Computed values

At the RPBE on rescaled rev-vdW-DF2 geometries level, one Cu atom replacing one Al atom 2.9 Å under the Al-terminated (100) face of NiAl (remark: the same calculation in rev-vdW-DF2 missed its lab check on pure metals) shows an E_seg (vs. equivalent site 5.7 Å deep, negative when this site is preferred) of -0.22 eV.